DFT results

Formula	Symmetry	Case	Theory	Median free path (heat carriers) [nm]	Median speed (heat carriers) [km/s]	Median lifetime (heat carriers) [ps]
Y2FeCrO6	P21/c	at 600 K	r2SCAN+U	24	3.6	4.8